Calculated properties

HfZrTiN3 (Imm2), -3% biaxial strain in the (001) plane | PET-OMAD-S (machine-learned potential) | elastic strain energy: 31.93 meV/atom | average in-plane stress (σ_xx + σ_yy)/2 (tensile > 0): -16.47 GPa
K6ZnSe4 (P63mc), -0.75% biaxial strain in the (0001) plane | PET-OMat-S (machine-learned potential) | elastic strain energy: 0.433 meV/atom | average in-plane stress (σ_xx + σ_yy)/2 (tensile > 0): -0.281 GPa
MoNbCN (P3m1), +2.4% biaxial strain in the (0001) plane, other dimensions held | PET-MAD-S 1.6 (machine-learned potential) | elastic strain energy: 25.60 meV/atom | average in-plane stress (σ_xx + σ_yy)/2 (tensile > 0): 15.07 GPa
Sr2HfTiO6 (Amm2), +1.5% biaxial strain in the (001) plane | r2SCAN meta-GGA | elastic strain energy: 5.859 meV/atom | average in-plane stress (σ_xx + σ_yy)/2 (tensile > 0): 4.911 GPa
Ni3S4 (Fd-3m), -0.8% biaxial strain in the (001) plane | SevenNet-l3i5 (machine-learned potential) | elastic strain energy: 0.946 meV/atom | average in-plane stress (σ_xx + σ_yy)/2 (tensile > 0): -1.278 GPa
GeBiSbTe4 (R3m), +1.6% uniaxial strain along [1-100] | DFT-LDA | elastic strain energy: 1.049 meV/atom | applied uniaxial stress (σ > 0 for tension): 0.633 GPa
In3GaSe3S, sheet, +0.75% biaxial strain in its plane | r2SCAN meta-GGA | elastic strain energy: 0.941 meV/atom | avg. in-plane σ_2D (tension > 0): 0.593 N/m
TaNbP₂ (tantalum niobium phosphide) (P-6m2), +0.75% biaxial strain in the (0001) plane | PET-OMat-S (machine-learned potential) | elastic strain energy: 1.858 meV/atom | average in-plane stress (σ_xx + σ_yy)/2 (tensile > 0): 2.458 GPa